Q: What does GGA-PBEsol give for a neutral Pb vacancy in La3PbC (space group Pm-3m) (40-atom cell, from the pure elements)?
A: The E_form is 3.69 eV.

Task: estimate the PET-OMat-S (machine-learned potential) result for a neutral Ni-site vacancy (V_Ni) (site 3 of 4) in monoclinic La-Y-Ni compound LaY3Ni8 (space group Cm) (36-atom cell, chemical potentials of the pure elements).
Answer: E_form 1.74 eV

Task: estimate the GGA-PBEsol result for a neutral O self-interstitial (O_i) in monoclinic lanthanum bismuth oxide (La2BiO5) (space group C2) (32-atom cell, chemical potentials of the pure elements) (remark: doubtful: a reported test of magnetic order or of stability may not show what is said of it).
Answer: E_form -1.03 eV

Task: estimate the r2SCAN+SOC result for a neutral Al antisite on the La site (Al_La) in tetragonal La-Cu-Zn-Al compound La2CuZn4Al3 (space group P-4m2) (30-atom cell, chemical potentials of the pure elements) (remark: doubtful: it includes the strain energy of another functional's geometry).
Answer: E_form 3.52 eV

Task: estimate the HSE06+D3(BJ) result for a neutral S-site vacancy (V_S) (site 1 of 5) in monoclinic ordered HfS1.25Te0.75 (space group Pm) (24-atom cell, chemical potentials of the pure elements) (remark: doubtful: it includes the strain energy of another functional's geometry).
Answer: E_form 4.92 eV

Task: estimate the r²SCAN result for a neutral Al-site vacancy (V_Al) (site 2 of 2) in rhombohedral AlIn3NP3 (space group R3m) (48-atom cell, chemical potentials of the pure elements).
Answer: E_form 3.62 eV

Task: estimate the GGA-PBEsol result for a neutral N-site vacancy (V_N) in a sheet of UNI (24-atom cell, chemical potentials of the pure elements) (remark: doubtful).
Answer: E_form 4.21 eV

Task: estimate the HSE result for a neutral In-site vacancy (V_In) (site 2 of 3) in monoclinic scandium indium gallium nitride (Sc2In3Ga3N8) (space group Cm) (32-atom cell, chemical potentials of the pure elements) (remark: doubtful: it includes the strain energy of another functional's geometry).
Answer: E_form 6.11 eV

Q: What does r2SCAN+rVV10+SOC give for a neutral Ga-site vacancy (V_Ga) in rhombohedral ordered PdGa0.25Al0.75 (space group R3) (32-atom cell, chemical potentials of the pure elements) (remark: doubtful: it includes the strain energy of another functional's geometry)?
A: The E_form is 2.44 eV.

Task: estimate the MACE-MPA-0 (machine-learned potential) result for a neutral Cd-site vacancy (V_Cd) (site 7 of 7) in rhombohedral HgCd7S7Se (space group R3m) (48-atom cell, chemical potentials of the pure elements).
Answer: E_form 3.01 eV

Task: estimate the HSE result for a neutral Al-site vacancy (V_Al) in triclinic cobalt aluminum silicide (Co3AlSi5) (space group P-1) (36-atom cell, chemical potentials of the pure elements) (remark: doubtful: it includes the strain energy of another functional's geometry).
Answer: E_form 2.25 eV

Q: What does r²SCAN give for a neutral Ge vacancy in AgInGeO4 (space group I-4) (28-atom cell, from the pure elements)?
A: The E_form is 9.33 eV.

Q: What does MACE-MPA-0+D3(BJ) (machine-learned potential) give for a neutral O-site vacancy (V_O) (site 2 of 3) in monoclinic SrBaSiO4 (space group P21/m) (56-atom cell, chemical potentials of the pure elements)?
A: The E_form is 6.15 eV.

Task: estimate the r²SCAN result for a neutral Ti antisite on the Mo site (Ti_Mo) in tetragonal titanium molybdenum silicide (Ti2MoSi2) (space group P4/mbm) (40-atom cell, chemical potentials of the pure elements).
Answer: E_form -0.37 eV

Task: estimate the GGA-PBEsol result for a neutral Te-site vacancy (V_Te) (site 2 of 4) in monoclinic Cd2MgSeTe2 (space group Cm) (36-atom cell, chemical potentials of the pure elements).
Answer: E_form 2.71 eV

Task: estimate the MACE-MPA-0 (machine-learned potential) result for a neutral V-on-Ni antisite (next to 12 Ni) in VNi7 (space group Fm-3m) (32-atom cell, Ni-rich).
Answer: E_form -1.08 eV

Task: estimate the r²SCAN result for a neutral Ba-site vacancy (V_Ba) in tetragonal barium copper phosphide (BaCu2P2) (space group P4/nmm) (30-atom cell, chemical potentials of the pure elements).
Answer: E_form 4.12 eV

Task: estimate the rev-vdW-DF2 result for a neutral Ti antisite on the Sb site (Ti_Sb) (next to 2 Pt and 8 Ti) in tetragonal titanium platinum antimonide (Ti10PtSb5) (space group I422) (32-atom cell, chemical potentials of the pure elements) (remark: doubtful: it includes the strain energy of another functional's geometry).
Answer: E_form 0.48 eV

Q: What does MACE-MPA-0 (machine-learned potential) give for a neutral Se-site vacancy (V_Se) (3-fold site) in rhombohedral chromium tin selenide (CrSn4Se8) (space group R-3m) (26-atom cell, chemical potentials of the pure elements)?
A: The E_form is 0.68 eV.

Task: estimate the BEEF-vdW result for a neutral Sr-site vacancy (V_Sr) in monoclinic SrGeN2 (space group P21/c) (32-atom cell, chemical potentials of the pure elements) (remark: doubtful: it includes the strain energy of another functional's geometry).
Answer: E_form 5.63 eV

Task: estimate the LDA result for a neutral Ge antisite on the Si site (Ge_Si) (next to 2 Ge and 2 Si) in rhombohedral ordered Si0.5Ge0.5 (space group R3) (32-atom cell, Ge-rich growth conditions) (remark: doubtful: it includes the strain energy of another functional's geometry).
Answer: E_form 0.24 eV

Q: What does GGA-PBEsol give for a neutral Ni antisite on the Se site (Ni_Se) (next to 2 Ni and 2 Pd) in orthorhombic palladium nickel selenide (Pd2NiSe4) (space group Imma) (28-atom cell, chemical potentials of the pure elements)?
A: The E_form is 2.34 eV.

Q: What does PET-OMat-S+D3(BJ) (machine-learned potential) give for a neutral Cd-on-Zn antisite (site 2 of 2) in MgCdZnSe3 (space group P3m1) (48-atom cell, from the pure elements)?
A: The E_form is 0.12 eV.

Task: estimate the HSE result for a neutral La interstitial in LaAu10Ag2 (space group P-1) (26-atom cell, from the pure elements) (remark: doubtful: it includes the strain energy of another functional's geometry).
Answer: E_form 1.56 eV